Simulation summary

Crystal; Space group; Functional; Result; experimental value
tetragonal magnesium phosphide (Mg₃P₂); P4₂/nmc; r²SCAN shifted to the HSE06 gap; "long-wavelength limit of the optical refractive index n_∞ 2.56; ε_∞ 6.53; real refractive index (589 nm) 2.77; long-wavelength birefringence 0.009; optical birefringence at 589 nm 0.016; photon energy at which the direct absorption coefficient reaches 1 μm⁻¹ 2.99 eV"; -
monoclinic MgMn₂WO₆; P2₁/c; r²SCAN+U shifted to the HSE06 gap; "long-wavelength limit of the optical refractive index n_∞ 2.19; ε_∞ 4.80; real refractive index (589 nm) 2.29; long-wavelength birefringence 0.052; optical birefringence at 589 nm 0.059; Abbe value 15"; -
monoclinic Sr₃La₄O₉; Cc; r²SCAN shifted to the HSE06 gap; "long-wavelength limit of the optical refractive index n_∞ 1.99; ε_∞ 3.95; real refractive index (589 nm) 2.02; long-wavelength birefringence 0.018; optical birefringence at 589 nm 0.020; Abbe value 38"; -
Cs2Ti2S9; R3; r²SCAN+rVV10 shifted to the HSE06 gap; "long-wavelength limit of the optical refractive index n_∞ 2.35; ε_∞ 5.54; real refractive index (589 nm) 2.53; long-wavelength birefringence 0.268; optical birefringence at 589 nm 0.503; photon energy at which the direct absorption coefficient reaches 1 μm⁻¹ 2.02 eV"; -
monoclinic CdGaBrCl₄; C2/m; r²SCAN+rVV10 shifted to the HSE06 gap; "long-wavelength limit of the optical refractive index n_∞ 1.66; ε_∞ 2.76; real refractive index (589 nm) 1.69; long-wavelength birefringence 0.064; optical birefringence at 589 nm 0.069; Abbe value 33"; -
orthorhombic BaLaAuTe₃; Pnma; r²SCAN+rVV10 shifted to the HSE06 gap; "long-wavelength limit of the optical refractive index n_∞ 2.94; ε_∞ 8.66; real refractive index (589 nm) 3.55; long-wavelength birefringence 0.048; optical birefringence at 589 nm 0.073; photon energy at which the direct absorption coefficient reaches 1 μm⁻¹ 1.89 eV"; -
monoclinic LiCd₂InS₄; Cm; r²SCAN shifted to the HSE06 gap; "long-wavelength limit of the optical refractive index n_∞ 2.22; ε_∞ 4.93; real refractive index (589 nm) 2.36; long-wavelength birefringence 0.030; optical birefringence at 589 nm 0.033; photon energy at which the direct absorption coefficient reaches 1 μm⁻¹ 2.43 eV"; -
triclinic Ba₄ZrN₄; P1̄; r²SCAN shifted to the HSE06 gap; "long-wavelength limit of the optical refractive index n_∞ 2.54; ε_∞ 6.46; real refractive index (589 nm) 2.87; long-wavelength birefringence 0.140; optical birefringence at 589 nm 0.319; photon energy at which the direct absorption coefficient reaches 1 μm⁻¹ 2.07 eV"; -
SrCuInP2; C2/m; r²SCAN shifted to the HSE06 gap; "long-wavelength limit of the optical refractive index n_∞ 3.06; ε_∞ 9.37; real refractive index (589 nm) 3.42; long-wavelength birefringence 0.398; optical birefringence at 589 nm 0.257; photon energy at which the direct absorption coefficient reaches 1 μm⁻¹ 1.24 eV"; -
rhombohedral KLuTe₂; R3̄m; r²SCAN shifted to the HSE06 gap + SOC; "long-wavelength limit of the optical refractive index n_∞ 2.49; ε_∞ 6.18; real refractive index (589 nm) 2.74; long-wavelength birefringence 0.167; optical birefringence at 589 nm 0.288; photon energy at which the direct absorption coefficient reaches 1 μm⁻¹ 2.83 eV"; -
ZrSe2; P21/m; r²SCAN shifted to the HSE06 gap; "long-wavelength limit of the optical refractive index n_∞ 3.29; ε_∞ 10.8; real refractive index (589 nm) 4.29; long-wavelength birefringence 0.342; optical birefringence at 589 nm 0.929; photon energy at which the direct absorption coefficient reaches 1 μm⁻¹ 1.64 eV"; -
tetragonal Tl₂WOCl₅; I4mm; r²SCAN+U+rVV10 shifted to the HSE06 gap; "long-wavelength limit of the optical refractive index n_∞ 2.16; ε_∞ 4.66; real refractive index (589 nm) 2.27; long-wavelength birefringence 0.056; optical birefringence at 589 nm 0.063; photon energy at which the direct absorption coefficient reaches 1 μm⁻¹ 2.84 eV"; -
LuBi2O4I; P4/mmm; r²SCAN shifted to the HSE06 gap; "long-wavelength limit of the optical refractive index n_∞ 2.42; ε_∞ 5.88; real refractive index (589 nm) 2.56; long-wavelength birefringence 0.066; optical birefringence at 589 nm 0.080; photon energy at which the direct absorption coefficient reaches 1 μm⁻¹ 2.78 eV"; -
monoclinic Ho(SeO₃)F; P2₁/c; r²SCAN shifted to the HSE06 gap; "long-wavelength limit of the optical refractive index n_∞ 1.85; ε_∞ 3.42; real refractive index (589 nm) 1.88; long-wavelength birefringence 0.155; optical birefringence at 589 nm 0.164; Abbe value 45"; -
CoCO3; Cmcm; r²SCAN+U shifted to the HSE06 gap; "long-wavelength limit of the optical refractive index n_∞ 1.79; ε_∞ 3.21; real refractive index (589 nm) 1.82; long-wavelength birefringence 0.201; optical birefringence at 589 nm 0.214; Abbe value 42"; "CoCO3 (calcite type, R-3c): refractive index = 1.855 (at 589 nm, in the basal plane); CoCO3 (phase not stated): size of the birefringence = 0.00025 (single crystal, at 590 nm, 4.2 K, spontaneous magnetic birefringence in basal plane, light propagating along c)"
LaAcO2Se; I4mm; r²SCAN shifted to the HSE06 gap; "long-wavelength limit of the optical refractive index n_∞ 2.28; ε_∞ 5.19; real refractive index (589 nm) 2.38; long-wavelength birefringence 0.085; optical birefringence at 589 nm 0.113; Abbe value 17"; -